| formula | space group | theory | remark | formation energy from the elements [eV/atom] |
|---|---|---|---|---|
| tetragonal Cd1 I6 Pb1 Rb2 | P4/mmm, No. 123 | r2SCAN | doubtful: it includes the strain energy of another functional's geometry | -1.21 |
| tetragonal Mn1 Re1 Sb4 Sr2 | I-4m2, No. 119 | LDA | - | -0.31 |
| trigonal Ag1 Au2 In3 | P3m1, No. 156 | PBE | doubtful: it includes the strain energy of another functional's geometry | 0.02 |
| tetragonal I1 In3 O4 | P4/mmm, No. 123 | PBEsol | - | -1.22 |